Relaxed structures from a DFT study of CH3CH(CH3)OH adsorbed on Mo(110) precovered with 10.7 F per nm²

They can include metastable forms and reference structures, such as a clean host or a free molecule. Learned potentials proposed many of the starting structures, and made any amorphous part.

A slab (C3F12H8Mo64O), relaxed in rev-vdW-DF2 with the first 32 atoms held:
88
Lattice="10.9074 0 0 -3.6358 10.2836 0 0 0 25" pbc="T T F"
Mo 0 0 6
Mo 2.727 0 6
Mo 5.454 0 6
Mo 8.181 0 6
Mo -0.909 2.571 6
Mo 1.818 2.571 6
Mo 4.545 2.571 6
Mo 7.272 2.571 6
Mo -1.818 5.142 6
Mo 0.909 5.142 6
Mo 3.636 5.142 6
Mo 6.363 5.142 6
Mo -2.727 7.713 6
Mo 0 7.713 6
Mo 2.727 7.713 6
Mo 5.454 7.713 6
Mo 0.909 1.285 8.226
Mo 3.636 1.285 8.226
Mo 6.363 1.285 8.226
Mo 9.089 1.285 8.226
Mo 0 3.856 8.226
Mo 2.727 3.856 8.226
Mo 5.454 3.856 8.226
Mo 8.181 3.856 8.226
Mo -0.909 6.427 8.226
Mo 1.818 6.427 8.226
Mo 4.545 6.427 8.226
Mo 7.272 6.427 8.226
Mo -1.818 8.998 8.226
Mo 0.909 8.998 8.226
Mo 3.636 8.998 8.226
Mo 6.363 8.998 8.226
Mo -1.798 5.138 10.42
Mo 3.638 5.149 10.409
Mo 6.357 5.16 10.45
Mo -3.61 10.274 10.431
Mo 1.827 10.271 10.413
Mo 8.205 0.002 10.465
Mo -0.904 2.566 10.464
Mo 1.823 2.572 10.483
Mo 4.561 2.562 10.476
Mo 7.29 2.557 10.486
Mo 0.899 5.128 10.45
Mo -2.723 7.719 10.484
Mo -0.001 7.705 10.497
Mo 2.74 7.712 10.504
Mo 5.448 7.71 10.517
Mo -0.883 10.268 10.501
Mo 1.942 6.302 12.521
Mo 6.43 1.244 12.631
Mo 0.923 1.294 12.609
Mo 2.713 3.819 12.607
Mo 5.339 3.906 12.566
Mo 8.168 3.874 12.592
Mo 7.379 6.258 12.614
Mo 3.568 9.01 12.583
Mo 3.884 1.128 12.662
Mo 9.291 1.152 12.67
Mo 0.022 3.916 12.688
Mo -0.979 6.409 12.696
Mo -1.858 8.902 12.712
Mo 0.966 9.048 12.738
Mo 6.421 9.091 12.693
Mo 4.581 6.28 12.813
F 6.646 3.092 14.019
F 4.951 8.343 14.047
F 2.229 0.472 14.065
F 3.905 2.859 14.106
F 1.259 2.964 14.117
F 9.39 2.96 14.053
F -0.466 8.092 14.13
F 7.798 0.774 14.192
F -0.258 5.313 14.308
F 6.158 6.151 14.32
F 7.666 8.782 14.333
F 2.271 8.841 14.408
O 3.104 6.436 14.62
H 2.876 7.387 14.836
H 3.883 4.801 15.604
H 1.413 4.688 15.867
C 3.334 5.702 15.917
H 5.136 6.853 16.312
C 1.997 5.342 16.523
H 1.407 6.247 16.736
C 4.192 6.585 16.801
H 3.65 7.505 17.073
H 2.167 4.813 17.472
H 4.421 6.044 17.731

A slab (C3F12H8Mo64O), relaxed in rev-vdW-DF2 with the first 32 atoms held:
88
Lattice="10.9074 0 0 -3.6358 10.2836 0 0 0 25" pbc="T T F"
Mo 0 0 6
Mo 2.727 0 6
Mo 5.454 0 6
Mo 8.181 0 6
Mo -0.909 2.571 6
Mo 1.818 2.571 6
Mo 4.545 2.571 6
Mo 7.272 2.571 6
Mo -1.818 5.142 6
Mo 0.909 5.142 6
Mo 3.636 5.142 6
Mo 6.363 5.142 6
Mo -2.727 7.713 6
Mo 0 7.713 6
Mo 2.727 7.713 6
Mo 5.454 7.713 6
Mo 0.909 1.285 8.226
Mo 3.636 1.285 8.226
Mo 6.363 1.285 8.226
Mo 9.089 1.285 8.226
Mo 0 3.856 8.226
Mo 2.727 3.856 8.226
Mo 5.454 3.856 8.226
Mo 8.181 3.856 8.226
Mo -0.909 6.427 8.226
Mo 1.818 6.427 8.226
Mo 4.545 6.427 8.226
Mo 7.272 6.427 8.226
Mo -1.818 8.998 8.226
Mo 0.909 8.998 8.226
Mo 3.636 8.998 8.226
Mo 6.363 8.998 8.226
Mo 4.506 2.583 10.444
Mo -1.81 5.142 10.436
Mo 0.902 5.148 10.44
Mo 2.689 7.733 10.446
Mo -3.619 10.279 10.409
Mo -0.895 10.283 10.427
Mo 1.803 2.6 10.485
Mo 7.277 2.582 10.472
Mo 9.987 2.579 10.469
Mo 3.67 5.114 10.457
Mo 6.359 5.121 10.469
Mo -0.028 7.738 10.509
Mo 5.465 7.718 10.487
Mo 8.171 7.718 10.521
Mo 1.861 10.26 10.462
Mo 4.568 10.253 10.491
Mo 3.716 1.199 12.522
Mo 0.932 1.279 12.543
Mo 6.297 1.383 12.549
Mo 1.883 6.333 12.517
Mo 4.459 6.518 12.542
Mo 9.256 1.212 12.634
Mo 8.133 3.89 12.633
Mo 7.358 6.357 12.613
Mo -0.039 3.935 12.688
Mo -0.944 6.346 12.691
Mo -1.832 9.079 12.678
Mo 5.453 3.695 12.759
Mo 2.664 3.965 12.788
Mo 3.648 8.843 12.774
Mo 0.88 9.112 12.761
Mo 6.349 9.158 12.784
F 7.635 0.917 14.07
F 2.381 1.774 14.059
F 9.416 2.997 14.094
F 5.809 6.238 14.102
F 0.631 6.95 14.066
F 6.862 3.798 14.334
F 4.093 3.928 14.32
F 2.276 9.053 14.318
F -0.559 9.201 14.336
F 1.188 4.055 14.368
F 5.052 8.803 14.363
F 7.736 8.927 14.376
O -2.204 6.53 14.632
H -2.402 7.468 14.887
H 8.675 4.688 15.568
C 8.768 5.724 15.915
H 0.033 5.617 15.963
H 6.631 5.942 16.238
C -0.803 5.965 16.581
C 7.577 6.119 16.763
H -0.659 7.032 16.808
H 7.638 7.179 17.058
H -0.781 5.406 17.529
H 7.584 5.515 17.682

A slab (C3F12H8Mo64O), relaxed in rev-vdW-DF2 with the first 32 atoms held:
88
Lattice="10.9074 0 0 -3.6358 10.2836 0 0 0 25" pbc="T T F"
Mo 0 0 6
Mo 2.727 0 6
Mo 5.454 0 6
Mo 8.181 0 6
Mo -0.909 2.571 6
Mo 1.818 2.571 6
Mo 4.545 2.571 6
Mo 7.272 2.571 6
Mo -1.818 5.142 6
Mo 0.909 5.142 6
Mo 3.636 5.142 6
Mo 6.363 5.142 6
Mo -2.727 7.713 6
Mo 0 7.713 6
Mo 2.727 7.713 6
Mo 5.454 7.713 6
Mo 0.909 1.285 8.226
Mo 3.636 1.285 8.226
Mo 6.363 1.285 8.226
Mo 9.089 1.285 8.226
Mo 0 3.856 8.226
Mo 2.727 3.856 8.226
Mo 5.454 3.856 8.226
Mo 8.181 3.856 8.226
Mo -0.909 6.427 8.226
Mo 1.818 6.427 8.226
Mo 4.545 6.427 8.226
Mo 7.272 6.427 8.226
Mo -1.818 8.998 8.226
Mo 0.909 8.998 8.226
Mo 3.636 8.998 8.226
Mo 6.363 8.998 8.226
Mo -1.818 5.148 10.41
Mo 3.657 5.138 10.421
Mo 6.351 5.127 10.445
Mo -3.627 10.272 10.413
Mo 1.843 10.273 10.433
Mo 2.751 0.002 10.465
Mo -0.892 2.562 10.474
Mo 1.836 2.557 10.487
Mo 4.55 2.565 10.465
Mo 7.276 2.572 10.482
Mo 0.903 5.161 10.452
Mo -2.713 7.714 10.497
Mo -0.006 7.71 10.519
Mo 2.732 7.718 10.487
Mo 5.453 7.705 10.495
Mo 4.57 10.268 10.501
Mo 7.398 6.325 12.511
Mo 0.976 1.244 12.63
Mo 6.379 1.295 12.608
Mo 8.168 3.819 12.598
Mo -0.113 3.902 12.571
Mo 2.716 3.877 12.594
Mo 1.93 6.257 12.617
Mo -1.888 9.008 12.583
Mo 3.837 1.149 12.672
Mo 9.336 1.133 12.661
Mo 5.479 3.92 12.688
Mo 4.487 6.41 12.698
Mo 3.593 8.901 12.713
Mo 0.959 9.09 12.698
Mo 6.419 9.051 12.738
Mo -0.869 6.271 12.817
F 1.195 3.094 14.024
F -0.524 8.316 14.049
F 7.685 0.476 14.065
F 9.363 2.866 14.102
F 3.939 2.959 14.052
F 6.709 2.967 14.12
F 4.985 8.096 14.136
F 2.344 0.778 14.192
F 5.216 5.31 14.317
F 0.723 6.178 14.318
F 2.212 8.788 14.332
F 7.73 8.877 14.407
O 8.426 6.43 14.598
H -2.615 7.393 14.837
H 7.773 4.661 15.441
H -0.684 4.804 15.845
C 8.2 5.596 15.833
H 6.258 6.513 16.153
C -1.376 5.344 16.504
C 7.192 6.323 16.698
H -0.903 6.289 16.811
H 7.603 7.278 17.063
H -1.542 4.728 17.4
H 6.955 5.701 17.573

A slab (C3F12H8Mo64O), relaxed in rev-vdW-DF2 with the first 32 atoms held:
88
Lattice="10.9074 0 0 -3.6358 10.2836 0 0 0 25" pbc="T T F"
Mo 0 0 6
Mo 2.727 0 6
Mo 5.454 0 6
Mo 8.181 0 6
Mo -0.909 2.571 6
Mo 1.818 2.571 6
Mo 4.545 2.571 6
Mo 7.272 2.571 6
Mo -1.818 5.142 6
Mo 0.909 5.142 6
Mo 3.636 5.142 6
Mo 6.363 5.142 6
Mo -2.727 7.713 6
Mo 0 7.713 6
Mo 2.727 7.713 6
Mo 5.454 7.713 6
Mo 0.909 1.285 8.226
Mo 3.636 1.285 8.226
Mo 6.363 1.285 8.226
Mo 9.089 1.285 8.226
Mo 0 3.856 8.226
Mo 2.727 3.856 8.226
Mo 5.454 3.856 8.226
Mo 8.181 3.856 8.226
Mo -0.909 6.427 8.226
Mo 1.818 6.427 8.226
Mo 4.545 6.427 8.226
Mo 7.272 6.427 8.226
Mo -1.818 8.998 8.226
Mo 0.909 8.998 8.226
Mo 3.636 8.998 8.226
Mo 6.363 8.998 8.226
Mo -0.883 2.567 10.435
Mo 4.551 2.579 10.407
Mo -2.723 7.737 10.449
Mo 2.713 7.726 10.423
Mo 5.45 7.721 10.43
Mo 1.856 2.56 10.473
Mo 7.288 2.574 10.469
Mo -1.809 5.131 10.467
Mo 0.924 5.14 10.488
Mo 3.649 5.132 10.485
Mo 6.376 5.138 10.489
Mo -0.015 7.722 10.457
Mo -3.624 10.267 10.506
Mo -0.876 10.271 10.455
Mo 1.833 10.275 10.513
Mo 4.577 10.256 10.519
Mo 6.321 1.355 12.507
Mo 1.035 1.217 12.609
Mo 0 3.845 12.643
Mo -0.978 6.357 12.564
Mo 1.763 6.413 12.603
Mo 7.215 6.437 12.578
Mo 4.43 6.467 12.579
Mo 3.672 1.285 12.718
Mo 9.144 1.398 12.664
Mo 2.935 3.69 12.658
Mo 8.368 3.712 12.712
Mo 5.541 3.792 12.662
Mo 6.413 8.83 12.743
Mo 0.941 8.892 12.688
Mo -1.773 9.031 12.732
Mo 3.662 8.832 12.763
F 7.616 0.722 14.043
F 5.702 5.661 14.045
F 1.287 3.008 14.101
F 2.992 5.449 14.068
F 0.332 5.58 14.066
F 8.49 5.733 14.095
F 10.47 0.801 14.154
F 6.948 3.433 14.261
F 5.096 8.723 14.341
F 7.837 8.681 14.324
F 2.282 8.954 14.339
F -0.42 8.765 14.377
O 3.717 0.978 14.863
H 3.48 0.032 15.045
H 5.626 1.575 15.442
H 4.089 3.541 15.5
C 4.637 1.486 15.919
C 4.132 2.844 16.351
H 1.413 9.772 16.654
H 3.127 2.767 16.791
C 4.686 0.456 17.029
H 4.82 3.273 17.094
H 3.692 0.326 17.486
H 5.38 0.796 17.81

A slab (C3F12H8Mo64O), relaxed in rev-vdW-DF2 with the first 32 atoms held:
88
Lattice="10.9074 0 0 -3.6358 10.2836 0 0 0 25" pbc="T T F"
Mo 0 0 6
Mo 2.727 0 6
Mo 5.454 0 6
Mo 8.181 0 6
Mo -0.909 2.571 6
Mo 1.818 2.571 6
Mo 4.545 2.571 6
Mo 7.272 2.571 6
Mo -1.818 5.142 6
Mo 0.909 5.142 6
Mo 3.636 5.142 6
Mo 6.363 5.142 6
Mo -2.727 7.713 6
Mo 0 7.713 6
Mo 2.727 7.713 6
Mo 5.454 7.713 6
Mo 0.909 1.285 8.226
Mo 3.636 1.285 8.226
Mo 6.363 1.285 8.226
Mo 9.089 1.285 8.226
Mo 0 3.856 8.226
Mo 2.727 3.856 8.226
Mo 5.454 3.856 8.226
Mo 8.181 3.856 8.226
Mo -0.909 6.427 8.226
Mo 1.818 6.427 8.226
Mo 4.545 6.427 8.226
Mo 7.272 6.427 8.226
Mo -1.818 8.998 8.226
Mo 0.909 8.998 8.226
Mo 3.636 8.998 8.226
Mo 6.363 8.998 8.226
Mo 0.024 0.002 10.405
Mo 2.746 0.005 10.436
Mo 4.528 2.587 10.442
Mo 3.665 5.137 10.45
Mo -1.815 5.157 10.416
Mo 0.903 5.154 10.443
Mo 1.862 10.276 10.443
Mo -0.902 2.571 10.483
Mo 1.823 2.573 10.501
Mo 7.282 2.586 10.465
Mo 6.369 5.12 10.461
Mo -2.721 7.708 10.535
Mo -0.013 7.718 10.525
Mo 2.7 7.736 10.453
Mo 5.467 7.717 10.485
Mo 4.582 10.25 10.481
Mo 6.302 1.343 12.525
Mo 4.45 6.485 12.539
Mo 9.281 1.137 12.62
Mo 1.012 1.244 12.64
Mo 3.758 1.168 12.585
Mo 8.104 3.841 12.646
Mo -0.111 3.929 12.596
Mo 1.872 6.295 12.601
Mo 7.353 6.284 12.618
Mo -1.856 9.046 12.58
Mo 2.707 3.951 12.695
Mo 0.928 9.1 12.707
Mo 5.436 3.714 12.76
Mo -0.889 6.24 12.822
Mo 3.635 8.841 12.772
Mo 6.349 9.097 12.768
F 7.62 0.699 14.021
F 9.405 2.839 14.027
F 1.175 3.194 14.081
F 5.763 5.928 14.076
F 2.478 1.079 14.231
F -0.514 8.627 14.155
F 6.859 3.555 14.336
F 4.004 3.692 14.307
F 0.692 6.386 14.314
F 5.076 8.602 14.338
F 2.221 8.892 14.324
F -3.148 8.947 14.362
O -2.29 6.556 14.652
H -2.519 7.529 14.705
H 8.713 3.998 15.802
H -0.599 4.824 15.901
C 8.608 6.141 16.116
C -1.631 4.803 16.282
H 7.534 6.076 16.354
H -0.566 7.339 16.607
H -2.113 8.228 16.727
C -1.624 7.256 16.891
H -1.584 4.579 17.358
H -1.685 7.027 17.964

A slab (F12Mo64), relaxed in rev-vdW-DF2 with the first 32 atoms held:
76
Lattice="10.9074 0 0 -3.6358 10.2836 0 0 0 25" pbc="T T F"
Mo 0 0 6
Mo 2.727 0 6
Mo 5.454 0 6
Mo 8.181 0 6
Mo -0.909 2.571 6
Mo 1.818 2.571 6
Mo 4.545 2.571 6
Mo 7.272 2.571 6
Mo -1.818 5.142 6
Mo 0.909 5.142 6
Mo 3.636 5.142 6
Mo 6.363 5.142 6
Mo -2.727 7.713 6
Mo 0 7.713 6
Mo 2.727 7.713 6
Mo 5.454 7.713 6
Mo 0.909 1.285 8.226
Mo 3.636 1.285 8.226
Mo 6.363 1.285 8.226
Mo 9.089 1.285 8.226
Mo 0 3.856 8.226
Mo 2.727 3.856 8.226
Mo 5.454 3.856 8.226
Mo 8.181 3.856 8.226
Mo -0.909 6.427 8.226
Mo 1.818 6.427 8.226
Mo 4.545 6.427 8.226
Mo 7.272 6.427 8.226
Mo -1.818 8.998 8.226
Mo 0.909 8.998 8.226
Mo 3.636 8.998 8.226
Mo 6.363 8.998 8.226
Mo 4.503 2.585 10.448
Mo -1.799 5.139 10.423
Mo 0.916 5.134 10.437
Mo -3.616 10.274 10.43
Mo -0.901 10.269 10.447
Mo 1.801 2.597 10.488
Mo 7.279 2.591 10.481
Mo 9.986 2.577 10.472
Mo 3.672 5.122 10.463
Mo 6.367 5.125 10.478
Mo -0.022 7.741 10.485
Mo 2.689 7.728 10.455
Mo 5.45 7.732 10.486
Mo 8.154 7.727 10.481
Mo 1.861 10.26 10.46
Mo 4.566 10.259 10.496
Mo 3.716 1.188 12.531
Mo 0.915 1.259 12.544
Mo 6.286 1.383 12.546
Mo 1.873 6.328 12.53
Mo 9.239 1.237 12.634
Mo -0.952 6.431 12.573
Mo 7.365 6.36 12.571
Mo 4.468 6.518 12.556
Mo -0.018 3.891 12.681
Mo 8.137 3.952 12.696
Mo 5.47 3.704 12.764
Mo 2.671 3.971 12.773
Mo 3.64 8.841 12.773
Mo -1.841 8.968 12.758
Mo 0.86 9.114 12.77
Mo 6.341 9.164 12.795
F 7.632 0.945 14.065
F 2.372 1.727 14.055
F 9.432 3.068 14.111
F 5.892 6.293 14.092
F 0.537 6.847 14.07
F 6.858 3.796 14.344
F 4.094 3.918 14.305
F 1.209 4.05 14.342
F 7.696 8.922 14.349
F 2.26 9.03 14.311
F 5.029 8.828 14.356
F -0.547 9.208 14.354
